DFT results

Formula; Symmetry; Functional; Volume [Å³ per atom]
RbCd₄P₂As; P4/mmm; r²SCAN+SOC; 26.2